{"formula": "peracetic acid oxidation of the Ge–Ge bond of the Ge model cluster Ge(OH)F₂–GeH₃ in water", "case": "3 further explicit waters, etchant at 1 mol/L, a second alternative to the lowest path found, multistep oxidation", "xc": "ωB97M-V/C-PCM//B3LYP-D4", "remark": "this method missed its lab check; rough, as a constrained structure stands in for a saddle; ωB97M-V's barriers for Ge and SiGe are far above those from measured etch rates", "activation free energy at 25 °C (largest rise from the reactants or any earlier minimum) [kJ/mol]": 104.5}
{"formula": "HF₂⁻-mediated breaking of the Si–H bond of SiH₂(NH₂)–H in water (cluster model for H-rich nitride or polysilazane)", "case": "3 further explicit waters, etchant at 1 mol/L, an alternative to the lowest path found, associative path", "xc": "LC-ωPBE-D3(BJ)/SMD//B3LYP-D4", "remark": "this method missed its lab check", "activation free energy at 25 °C (largest rise from the reactants or any earlier minimum) [kJ/mol]": 72.9}
{"formula": "Ge-Ge bond of the germanium cluster model GeH(GeH₃)(OH)-GeH₃ undergoing oxidation by H₂O₂ plus HCl in aqueous solution", "case": "3 further explicit waters, etchant at 1 mol/L, its parts already together, multistep oxidation", "xc": "ωB97M-V/SMD//B3LYP-D4", "remark": "this method missed its lab check; ωB97M-V's barriers for Ge and SiGe are far above those from measured etch rates", "activation free energy at 25 °C (largest rise from the reactants or any earlier minimum) [kJ/mol]": 118.2, "decadic logarithm of the Eyring–Polanyi rate per bond in s⁻¹ at 25 °C with the pre-formed etchant complex at 1 mol dm⁻³": -7.9}